DFT-HSE06 predicts that Mg₆Pt₂Ag(10-10) surface in #164 (11.9 Å thin film) has a calculated energy band gap of 0.00 eV. DFT-PBEsol predicts that Ti₄CrPd₃(110) surface in #123 (4.1 Å thin film) has an E_vac − E_F of 4.02 eV. DFT (LDA) predicts that PdAuAgCu(110) surface in #99 (8.1 Å thin film) (remark: doubtful) has a D(E) averaged from about 0.2 eV below to about 0.2 eV above E_F of 0.404 states/eV per atom. PET-MAD-S 1.6 (machine-learned potential) gives the Cu_Si⁰ defect in BaCuSi in #198 (24-atom supercell, elemental reference states) an energy of formation of 1.07 eV. DFT-r2SCAN gives a (110)-oriented slab of BaGa₂Al₄ (thickness ≈ 9 Å, indices referred to the ordered cell) an E_vac − E_F of 3.92 eV. optB88-vdW gives Zr₂AlSi₂(010) surface in #15 (10.4 Å thin film) a D(E) averaged from about 0.2 eV below to about 0.2 eV above E_F of 0.469 states/eV per atom. DFT-PBEsol gives Y₅Cd in #123 an elastic modulus C33 of 62.05 GPa, an elastic modulus C44 of 34.12 GPa, a Poisson's ratio (Hill) of 0.276, a longitudinal wave speed c_L in a polycrystal of 3.822 km/s, a transverse sound velocity v_t of the polycrystalline aggregate of 2.125 km/s and a Debye temperature derived from elastic moduli of 229.2 K. r2SCAN+SOC predicts that the Sn_Zr defect (site 3 of 3) in HfZr₅N₅ in #2 (substituted fraction x = 1/15) (remark: doubtful: it includes the strain energy of another functional's geometry) has a substitutional energy of 5.48 eV. DFT-r2SCAN predicts that the Nᵢ⁰ defect in TiTaAl₄ in #63 (periodic cell with 36 atoms) has a largest host-atom relaxation distance of 0.103 angstrom. DFT-HSE06 predicts that the Tl_Cl⁰ defect (site 1 of 2) in AgCuTl₂Cl₆ in #139 (30-atom supercell, elemental reference states) (remark: doubtful: it includes the strain energy of another functional's geometry) has an energy of formation of -0.10 eV. HSE03 predicts that the Pb_Sn defect in SrIrZnSn in #160 (substituted fraction x = 1/8) has a D(E) averaged from about 0.4 eV below to about 0.4 eV above E_F of 0.369 states/eV per atom. DFT (LDA) gives the Pd_Bi defect (site 2 of 2) in SrBi₂O₄ in #12 (25% Pd substitution) (remark: doubtful: the moment doesn't fit the electron count, so bands are partly filled on this k-mesh) a net spin magnetization integrated over the cell of 0.800 μB and a largest local magnetic moment (spin contribution) of 0.300 μB.